zincblende SiGe (space group F-43m), Cu-for-Si substitution, an ordered alloy, charge 0, spin 1/2, about Cs symmetry, nucleus: Ge with 1 Cu at 2.33 Å and 3 Si at 2.38 to 2.41 Å, 3.85 Å from the atom with the most spin / PBEsol on HSE06 geometries (remark: not the lowest state that a search found; not HSE06's ground state; probably depends on the cell's size; a mean over unlike nuclei or directions; sensitive to the k-mesh; rough, as it's sensitive to the k-mesh; the isotropic part lacks core polarization) / a_iso(⁷³Ge) -14.7 MHz / anisotropic ⁷³Ge hyperfine coupling constant b (A∥ = a + 2b) -2.80 MHz
diamond-cubic germanium, vacancy, at the measured lattice, charge -3, spin 1/2, about C1 symmetry, nucleus: Ge with 4 Ge at 2.46 to 2.54 Å, 5.57 Å from the atom with the most spin / DD-PBE0 on HSE06 geometries (remark: probably depends on the cell's size; sensitive to the k-mesh; rough, as it's sensitive to the k-mesh; the isotropic part lacks core polarization) / a_iso(⁷³Ge) -20.0 MHz / anisotropic ⁷³Ge hyperfine coupling constant b (A∥ = a + 2b) -2.84 MHz